{"formula": "c-boron phosphide", "case": "Na(B) center", "xc": "r2SCAN meta-GGA", "d_NN(Na–P) at q = -2 [Å]": 2.24, "Na displacement from the ideal lattice site, charge state -2 [Å]": 0.68}